DFT results

Crystal & Case & Method & Remark & Loss of infrared intensity per cell, expressed as that of a single line of equal height [km/mol] \\
\hline
fully passivated Si(100)-2×1 with one OH on each dimer atom along one side of the row and one H on each along the other & loss peak (mostly the O-H stretch of OH bonded to Si) in the infrared difference spectrum (after less before, reacting groups only, field normal to the surface, 20 cm-1 line width) of the step O-H* + SiMe3(NMe2) → O-SiMe3* + HNMe2, in-plane cell area of 1.2 nm² & r²SCAN+rVV10 & not checked against measurements; the product may have lower forms & 20 \\
hydroxylated monoclinic ZrO2(-111) (bridging OH density 4.5 nm⁻²) & loss peak (mostly the O-H stretch of hydrogen-bonded OH bonded to two Zr) in the infrared difference spectrum (after less before, reacting groups only, field normal to the surface, 20 cm-1 line width) of the step O-HfCl3* + H2O → O-HfCl2(OH)* + HCl (earlier: HfCl4 binds at O-H and loses Cl as HCl), in-plane cell area of 1.3 nm² & r²SCAN+rVV10 & not checked against measurements; the product may have lower forms & 52 \\